First-principles data

According to DFT (PBE), L12 NbRu3 (Pm-3m) (at 2.5 GPa) has an average DOS within approximately ±0.2 eV of the Fermi level of 1.071 states/eV per atom and a mean Fermi velocity ⟨v_F⟩ of 5.064 10⁵ m/s.